DFT results

Calculations on the (001) surface of C9H8MnO6 (space group P21, monoclinic) (terminated by 2 H (out of C2H3) over 2 C (out of C2H), CH, C, H (out of C2H), C2H (out of C2H3) and CHO) with r²SCAN+rVV10 yield a cleavage energy per unit area of 20.0 meV/Å^2 and an azimuthally averaged tensile surface stress of 0.1 N/m.
Calculations on the (10-10) surface of TaV2B6 (space group P6/mmm) (ending in VB2 over TaB2) with r2SCAN yield a surface relaxation Δz of the outer V atoms (relative to the slab center, outward positive) of -0.16 angstrom and a surface relaxation Δz of the outer B atoms (relative to the slab center, outward positive) of 0.02 angstrom.
Calculations on the (12-1) surface of Y11Nb3O24 (space group P1, triclinic) (terminated by 5 O over 4 O, from the bulk band edges) with r2SCAN yield an E_vac − E_VBM of 6.30 eV.
With r2SCAN, we obtain for C on O's site next to S on O's site in monoclinic HfO2 (space group P21/c) (remark: C_O–S_O(+6) may not be converged; C_O–S_O(+4) may not be converged; a level of C_O–S_O may be missing) a (6+/4+) defect level above the top of the valence band of 1.44 eV.
Calculations on the (001) surface of YPt2B2C (space group I4/mmm) (ending in half a plane of Pt over B) with r2SCAN yield an azimuthally averaged tensile surface stress of 0.3 N/m.
With HSE06, we obtain for interstitial H in MgCd4Te5 (space group I-4m2) a (+/-) defect level above the top of the valence band of 1.42 eV and a (+/-) defect level below the bottom of the conduction band of 0.44 eV.
Calculations on Si on Ga's site next to Sn on In's site in CuAu-I ordered InGaAs2 (space group P-4m2) (an ordered alloy) with HSE06 (remark: shallow levels aren't counted) yield a sole stable charge state q of 2 e.
Calculations on the (001) surface of La2PdPt (space group Amm2, orthorhombic) (terminated by La over Pd and, on the other side, terminated by La over Pt) with r2SCAN yield a mean E_surf of 0.79 J/m² and a mean surface stress (fxx + fyy)/2 (tension positive) of 1.6 N/m.